Cu2NiAsS4 (100) (I-42m, tetragonal), film 7.8 angstroms in thickness / HSE06 / mean density of states in a window of roughly ±0.2 eV centred on E_F 0.234 states/eV per atom
TiVMoCo (F-43m), (110) surface, 8.4 Å film / LDA / mean density of states in a window of roughly ±0.2 eV centred on E_F 0.953 states/eV per atom
YPtPdIn (110) (F-43m, cubic), film 11.8 angstroms in thickness / TM / mean density of states in a window of roughly ±0.2 eV centred on E_F 0.549 states/eV per atom
Pd5Sn (110) (Cmme, orthorhombic), film 4.5 angstroms in thickness / WC / mean density of states in a window of roughly ±0.2 eV centred on E_F 1.011 states/eV per atom